According to r²SCAN+rVV10, the V_Se⁰ defect (site 4 of 4) in niobium tungsten selenide NbW3Se8 (space group Pmm2) (24-atom cell, from the pure elements) (remark: doubtful: it includes the strain energy of another functional's geometry) has a defect formation energy of 2.54 eV.

At the DFT-PBE level, a neutral Si vacancy (next to 3 Ge and 1 Si) in GeSi3 (space group R3m) (under +1% of biaxial strain in the (0001) plane ({111} on the underlying cubic axes), 52-atom cell, Si-rich) (remark: doubtful: it includes the strain energy of another functional's geometry) shows a defect formation energy of 2.55 eV.

At the DFT (LDA) level, the V_Ti⁰ defect (6-fold site) in ordered Ba0.5Sr0.5TiO3 (space group P4mm) (40-atom cell, from the pure elements) (remark: doubtful: it includes the strain energy of another functional's geometry) shows a defect formation energy of 15.15 eV.

At the PBE+D3(BJ) level, the V_Se⁰ defect (site 1 of 2) in ordered In0.5Ga0.5AlSe3 (space group R3) (30-atom cell, from the pure elements) (remark: doubtful: it includes the strain energy of another functional's geometry) shows a defect formation energy of 2.05 eV.

At the DFT (LDA) level, the V_Al⁰ defect (site 2 of 5) in GaAl5P3As3 (space group P3m1) (48-atom cell, from the pure elements) (remark: doubtful: it includes the strain energy of another functional's geometry) shows a defect formation energy of 4.86 eV.

According to DFT (LDA), the V_In⁰ defect in calcite-type InBO3 (space group R-3c) (40-atom cell, from the pure elements) (remark: doubtful: it includes the strain energy of another functional's geometry) has a defect formation energy of 10.16 eV.

At the DFT-PBEsol level, the V_Nb⁰ defect in niobium silicide NbSi2 (space group P3212) (27-atom cell, Nb-rich) shows a defect formation energy of 4.12 eV.

At the SevenNet-l3i5+D3(BJ) (machine-learned potential) level, a neutral O interstitial in Mg2H2O3 (space group P-3m1) (28-atom cell, from the pure elements) shows a defect formation energy of 1.50 eV.